First-principles data

We ran LDA on intermetallic YHfCoNi (space group No. 26) and found that its density of states within about 0.2 eV of the Fermi level is 0.777 states/eV per atom.
We ran SevenNet-0 (machine-learned potential) on SnSSe (space group R3m) (+1.6% uniaxial strain along [1-100]) and found that its volume is 26.5 Å³/atom.
When a two-dimensional crystal of tin cadmium oxide (SnCdO$_2$) is calculated with r2SCAN (remark: without LO-TO splitting), the highest zone-center phonon frequency is 540 cm-1.
When NbTi$_3$C$_2$Si$_2$ (space group No. 25) (+1% (010) biaxial strain, out-of-plane dimension fixed) is calculated with optB88-vdW, the density of states within about 0.2 eV of the Fermi level is 0.722 states/eV per atom, the energy relative to the unstrained cell is 3.095 meV/atom and the mean in-plane stress, positive in tension is 3.184 GPa.
When TiNbGe4 (space group F222) is calculated with PET-OMAD-S (machine-learned potential), the volume is 15.7 Å³/atom.
We ran HSE03 on HfSi$_2$O$_6$ (space group No. 21) and found that its calculated smallest direct gap is 6.636 eV.
We ran rev-vdW-DF2 on trigonal Mo2ReS8Ti (space group P3m1) and found that its calculated band gap is 0.00 eV.
When InGaAl2Sb4 (space group Cm) (+0.5% uniaxial strain along [001]) is calculated with PBEsol, the energy relative to the unstrained cell is 0.136 meV/atom and the uniaxial stress, positive in tension is 0.378 GPa.
We ran PET-OMat-S (machine-learned potential) on intermetallic CoCuAl (space group No. 156) (remark: without LO-TO splitting) and found that its highest zone-center phonon frequency is 317 cm-1.
When a two-dimensional crystal of niobium(IV) sulfide is calculated with LDA, the density of states within about 0.2 eV of the Fermi level is 0.831 states/eV per atom and the mean in-plane Young's modulus of the sheet is 95.18 N/m.
We ran LDA on lead tin titanium oxide (Pb$_2$SnTiO$_6$) (space group No. 25) and found that its hole mass (harmonic mean over directions) is 0.536 m_e.
We ran PBEsol on Ca3BaO (space group Pm-3m) (remark: without LO-TO splitting) and found that its highest zone-center phonon frequency is 215 cm-1.